transition-state theory on r2SCAN+rVV10 run on bare TiN(100), reaction C4H10N* → C4H9N + H* at a full inhibitor layer of butylamine (bound by BuNH2 → C4H10N* + ½ H2; 5.6 per nm²), 1.78 nm² cell (remark: this method missed its lab check on layers' densities and losses) finished: Arrhenius activation energy of the forward reaction (250 °C) = 1.09 eV, log10 of the prefactor of the forward reaction in s⁻¹ (250 °C) = 12.6, log10 of the rate constant of the forward reaction in s⁻¹ (250 °C) = 2.1, log10 of the reverse rate constant in s⁻¹ (250 °C) = 12.3, Arrhenius activation energy of desorption of the gaseous product (250 °C) = 1.22 eV, log10 of the prefactor of desorption of the gaseous product in s⁻¹ (250 °C) = 18.4
transition-state theory on ωB97M-V//r2SCAN+rVV10 run on amine-functionalized monoclinic HfO2(001) bearing 3.8 bridging NH2 and 3.8 bridging OH groups per square nanometer, reaction C6H6N* + H* → aniline at a full inhibitor layer of aniline (bound by aniline + NH2* → C6H6N* + NH3; 3.8 per nm²), 1.06 nm² cell (remark: r2SCAN+rVV10 missed its lab check on layers' densities and losses; the slab has a lower form) finished: Arrhenius activation energy of the forward reaction (250 °C) = 0.82 eV, log10 of the rate constant of the forward reaction in s⁻¹ (250 °C) = 5.5, log10 of the reverse rate constant in s⁻¹ (250 °C) = 5.2, Arrhenius activation energy of desorption of the gaseous product (250 °C) = 1.74 eV, log10 of the rate constant of desorption of the gaseous product in s⁻¹ (250 °C) = 1.2